{"formula": "Y2ZrO5", "sg": "Cmcm", "xc": "r2SCAN+D3(BJ)", "mean electron effective mass [electron masses]": 0.82}
{"formula": "Ag2AlLa", "sg": "R-3m", "xc": "HSE06 hybrid DFT", "elastic constant C13 [GPa]": 55.25, "elastic constant C33 [GPa]": 59.07, "elastic constant C44 [GPa]": 32.40, "Poisson's ratio (Hill average)": 0.328, "longitudinal speed of sound in a polycrystal [km/s]": 3.742, "transverse speed of sound in a polycrystal [km/s]": 1.895}